Calculated properties

1. C at the Σ13 (510)[001] symmetric tilt grain boundary in bcc Mo, one solute atom per 0.76 nm²: RPBE (remark: the same calculation in r2SCAN missed its lab check) minimum segregation energy over all sites, relative to an interstitial site in bulk Mo (negative if bound) -2.36 eV